Simulation summary

Compound, Case, Method, QTAIM charge of the N atom with the defect in the -1 charge state [e]
rock-salt lead(II) selenide, Nᵢ, r²SCAN+rVV10, -1.25